{"formula": "gaseous SbHCl", "case": "name: chlorohydridoantimony", "xc": "ωB97M-V without VV10//ωB97X-D3(BJ)", "remark": "not checked against measurements", "orientationally averaged static electronic polarizability [Å3]": 8.55}
{"formula": "gaseous IO2", "case": "name: iodine dioxide", "xc": "ωB97M-V without VV10//ωB97X-D3(BJ)", "remark": "not checked against measurements", "orientationally averaged static electronic polarizability [Å3]": 6.35}
{"formula": "gaseous TiOI2", "case": "name: diiodooxotitanium", "xc": "ωB97M-V without VV10//ωB97X-D3(BJ)", "remark": "not checked against measurements", "orientationally averaged static electronic polarizability [Å3]": 16.1}
{"formula": "gaseous Fe(CO)", "case": "name: carbonyliron", "xc": "ωB97M-V without VV10//ωB97X-D3(BJ)", "remark": "not checked against measurements; a ground state's spin is unsure", "orientationally averaged static electronic polarizability [Å3]": 11.9}